DFT results

crystal & symmetry & system & theory & volume [Å³ per atom] \\
\hline
BaSrTiSnO$_6$ & F$\bar{4}$3m, no. 216 & (001) plane strained biaxially by -3% & DFT (LDA) & 12 \\